Simulation summary

Formula  System  Functional  Remark  Activation barrier relative to the adsorbed reactant [eV]
the reaction (CH3)3CNH2* → CH3C(CH2)(CH3)NH2* + H* on Ir(111) precovered with 1.9 (EtCp) per nm²  1.61 nm² cell  rev-vdW-DF2  this method missed its lab check on clean surfaces' barriers  0.92
reaction Mo(N(CH3)2)* → Mo* + N(CH3)2* on Mo/Si-terminated tetragonal MoSi2(110)  -  rev-vdW-DF2  this method missed its lab check  0.98